First-principles data

r²SCAN run on polar Pca2₁ Hf0.5Zr0.5O2 containing Ga on 6.25% of cation sites together with compensating O-site vacancies on 1.56% of O sites, (111) film at +1% biaxial strain, one quasi-random Hf15Zr15Ga2O63 cell, uniform polarization reversal with the polar and spacer layers swapping roles (remark: not checked against measurements) finished: polarization switching barrier = 39.5 meV per formula unit, reaction energy of polarization switching, E_final − E_initial, without dopant rearrangement = 22.8 meV per formula unit, spontaneous polarisation along c, taken as half the switched charge = 40.4 μC/cm²
r²SCAN run on C at the Σ11 (332)[1-10] STGB in bcc Mo, substituting for Mo 0.8 Å from the boundary plane, one solute atom per 0.93 nm² (remark: this method missed its lab check; the solute relaxes over 1 Å off that site) finished: E_seg vs. interstitial solute in bulk Mo (E_seg < 0: segregation favored) = -0.37 eV
HSE06 ΔSCF on r²SCAN+rVV10 geometries run on amorphous Al2O3 with 7.2 OH per nm², surface Al atom (bonded to 5 O, and to N of the adsorbate; 1.9 Å below the adsorbate-free surface's top heavy atom) beside intact adsorbed BuNH2, coverage 0.90 per nm² (remark: one small patch, and a learned potential made the glass; the surface is metastable, as it has a lower form) finished: Al 2p3/2 binding energy shift relative to the substrate peak = 0.59 eV
HSE06 ΔSCF run on Al0.25Ga0.75N/GaN(0001) with the Al0.25Ga0.75N coherently strained to the substrate, Ga atom (bonded to 4 N at 1.95 to 1.97 Å; 4.9 Å from the defect's centre; 1.0 Å into the Al0.25Ga0.75N from the interface at the N face (000-1) of GaN) at interstitial H (charge -1; 0.3 Å into the Al0.25Ga0.75N from the interface at the N face (000-1) of GaN) in a stack (remark: atoms' shifts narrowly missed their lab check; one small model of the interface; the alloy is an ordered stand-in; includes this model's interface dipole) finished: Ga 2p core-level shift (CLS) from the mean binding energy inside the GaN in the absence of the defect = -0.29 eV